* lead palladium fluoride Pb2PdF6 (space group C2/m, monoclinic), Tl incorporated on the Pb sublattice: the study of a defect (r2SCAN, against HSE06's band edges) energy of formation of the defect with the Fermi energy at the gap centre, in the growth limit that favours it 0.05 eV
* magnesium osmium hydride Mg2OsH6 (space group Fm-3m, cubic), Li incorporated on the Mg sublattice: the study of a defect (r2SCAN, against HSE06's band edges) energy of formation of the defect with the Fermi energy at the gap centre, in the growth limit that favours it 0.96 eV